{"formula": "Pd6C", "sg": "C2/m", "xc": "r2SCAN", "average volume per atom [Å³/atom]": 14.0}
{"formula": "CrIr2MoO10", "sg": "P1", "xc": "r2SCAN", "incompressibility [GPa]": 158}
{"formula": "VBSeS3", "sg": "C2/m", "xc": "r2SCAN+rVV10", "remark": "the magnetic order is undecided", "largest atom-resolved magnetic moment [Bohr magnetons]": 1.15, "J_s [T]": 0.00, "absolute spin polarisation at the Fermi level [%]": 0.00, "energy of the lowest non-ferromagnetic order relative to the ferromagnetic state [meV per magnetic atom]": -2}
{"formula": "AlGa2FeN4", "sg": "P21", "xc": "r2SCAN", "mass per unit volume [g/cm^3]": 5.17, "cohesive energy [eV/atom]": 4.85}
{"formula": "Mn3O2S", "sg": "C2/m", "xc": "r2SCAN", "calculated energy band gap [eV]": 1.20}
{"formula": "Ba3Zn2Sc2P2O5", "sg": "I4/mmm", "xc": "r2SCAN", "calculated direct gap E_g^dir [eV]": 0.72}
{"formula": "Ca2MoCu", "sg": "Pmma", "xc": "PET-OMat, harmonic, on a structure that the potential relaxed and DFT didn't", "MLIP-predicted lowest ω_opt(Γ) (< 0 if imaginary) [cm^-1]": 6, "highest Γ-point phonon frequency without LO-TO splitting (machine-learning potential) [cm^-1]": 272, "lowest cell-doubling zone-boundary phonon frequency (MLIP, imaginary modes shown as negative) [cm^-1]": 3, "MLIP minimum phonon frequency ω_min (negative if imaginary, otherwise 0) [cm^-1]": 0, "maximum phonon frequency (machine-learning potential) [cm^-1]": 272, "average phonon frequency from a machine-learning interatomic potential [cm^-1]": 133}
{"formula": "GdRuO4", "sg": "Pca21", "case": "(010) surface", "xc": "r2SCAN", "E_surf [J m⁻²]": 1.29}